Calculated properties

According to PBEsol, LaYO2 [R-3m] has an energy of formation of -2.90 eV/atom.
According to LDA, Ba2In2AsP [Pmn2_1, No. 31] (remark: doubtful: it includes the strain energy of another functional's geometry) has an energy of formation of -0.86 eV/atom.